{"compound": "Pt3Pd3Ge2Si", "space_group": "P-6", "method": "r2SCAN", "density of states within about 0.2 eV of the Fermi energy [states/eV per atom]": 0.190}
{"compound": "AlN", "space_group": "Fm-3m", "experiment": "AlN (hexagonal, P63mc): band gap = 6.0 eV", "method": "GW (G₀W₀@HSE06)", "calculated VBM–CBM gap [eV]": 6.96}
{"compound": "LaBiRuAlO6", "space_group": "R3", "method": "PBEsol+DMFT", "highest long-lived on-site d-electron moment in the paramagnetic (PM) phase [Bohr magnetons]": 0.895, "largest instantaneous d-shell magnetic moment [Bohr magnetons]": 1.366}
{"compound": "rhombohedral Pb4SnSe2Te3", "space_group": "R3m", "system": "(0001) in-plane biaxial strain of -4.5%, no out-of-plane cell relaxation", "method": "HSE06", "strain energy Es [meV atom⁻¹]": 45.66, "average in-plane stress (tensile positive) [GPa]": -5.576}